DFT results

Task: estimate the WC result for monoclinic KScHg2F8 (Cm).
Answer: mean electron effective mass 0.80 m_e

Q: What does DFT-PBEsol give for K3AgCr2O8 (P-3m1) (on the lattice of K3NaCr2O8)?
A: The mean electron effective mass is 2.52 m_e.

Task: estimate the PBEsol+U result for LuAgV4O12 (P-1) (remark: doubtful).
Answer: mean electron effective mass 3.26 m_e

Q: What does WC give for orthorhombic ordered Ca0.5Sr0.5ZrO3 (Cmmm)?
A: The mean electron effective mass is 0.52 m_e.

Task: estimate the DFT-PBE result for triclinic Rb4SnO4 (P-1).
Answer: mean electron effective mass 0.40 m_e

Q: What does r²SCAN+D4 give for trigonal ZnAl2SiO6 (P-3m1)?
A: The mean electron effective mass is 0.45 m_e.

Task: estimate the GLLB-SC result for cubic K2TeBr6.
Answer: mean electron effective mass 0.44 m_e

Task: estimate the DFT-r2SCAN result for rhombohedral LaLuAl2O6 (R32).
Answer: mean electron effective mass 1.58 m_e

Q: What does PBE+D3(BJ) give for monoclinic HfSnF8 (P2)?
A: The mean electron effective mass is 0.84 m_e.

Task: estimate the DFT-PBE result for ZrWO5 (I4mm).
Answer: mean electron effective mass 0.45 m_e

Task: estimate the DFT-PBEsol result for orthorhombic Li2PbHfSe4 (Pmm2) (remark: doubtful).
Answer: mean electron effective mass 0.41 m_e

Task: estimate the DFT-PBE result for trigonal ordered MoSe1.5Te0.5 (P3m1) (-1.2% biaxial strain in the (0001) plane).
Answer: mean electron effective mass 0.48 m_e